{"compound": "UNi2P2", "space_group": "I4/mmm", "system": "neutral Ni-on-P antisite, 25-atom cell, from the pure elements", "method": "PBEsol", "ΔEf [eV]": 1.35}
{"compound": "BaCaAg2As2", "space_group": "P-3m1", "method": "optB88-vdW", "remark": "doubtful: it includes the strain energy of another functional's geometry", "formation enthalpy [eV/atom]": -0.88}
{"compound": "cubic AlCr4W", "space_group": "F-43m", "system": "neutral W vacancy defect (Vac(W)), 24-atom simulation cell, with respect to the elemental phases", "method": "HSE06", "remark": "doubtful: it includes the strain energy of another functional's geometry", "ΔEf [eV]": 5.25}
{"compound": "hexagonal AsBiK6 (11-20)", "space_group": "P-6m2", "system": "5.9 Å thick film", "method": "HSE06", "electron affinity [eV]": 1.69}
{"compound": "monoclinic CMo3N5NbW2", "space_group": "Pm", "method": "PBEsol", "volume [A^3/atom]": 10.1}
{"compound": "rhombohedral In2O5Zn2", "space_group": "R3m", "system": "P at the O position (P(O)) (site 5 of 5), 1 of 20 replaced", "method": "r2SCAN+rVV10", "net μ_spin per cell [μB]": 1, "largest local magnetic moment (spin contribution) [μB]": 0.320}
{"compound": "orthorhombic Pd2SbSr (010)", "space_group": "Pnma", "system": "10.6 Å thick film", "method": "r2SCAN", "calculated band gap [eV]": 0.00}
{"compound": "rhombohedral AgCu2GaSc4", "space_group": "R-3m", "method": "r2SCAN", "density of electronic states g(E) within roughly 0.2 eV on either side of the Fermi level [states/eV per atom]": 0.701}